Calculations on Ba2GaNbO6 (Fm-3m) with r2SCAN yield a first moment of the normalized barium partial phonon density of states of 120 cm-1, a first moment of the normalized gallium partial phonon density of states of 205 cm-1, a first moment of the normalized niobium partial phonon density of states of 259 cm-1 and a first moment of the normalized oxygen partial phonon density of states of 397 cm-1.

With HSE06 with spin–orbit coupling, we obtain for BaCaOSb2Sr2 (I4mm) a thermopower S (undoped, T = 600 K) of -202 uV/K and a thermopower S (undoped, T = 900 K) of -184 uV/K.

Calculations on electron carriers in orthorhombic germanium monosulfide (Pnma) with r²SCAN with spin–orbit coupling yield a S at carrier concentration 1e+18 cm⁻³ and T = 600 K of -641 uV/K, a S at carrier concentration 1e+19 cm⁻³ and T = 600 K of -444 uV/K, a S at carrier concentration 1e+20 cm⁻³ and T = 600 K of -258 uV/K and a S at carrier concentration 1e+21 cm⁻³ and T = 600 K of -96 uV/K.

Calculations on magnesium hydrogen selenite (P21/c) with r2SCAN yield a static dielectric constant of 5.8.